Calculated properties

formula  case  functional  remark  most negative segregation energy among the sites, from the most stable site in bulk Cu (negative = attractive) [eV]
Cl at the symmetric Σ9 (221)[11̄0] tilt GB in Cu (fcc)  GB solute coverage = 1.3 atoms nm⁻²  PBEsol  the same calculation in r2SCAN missed its lab check  -0.70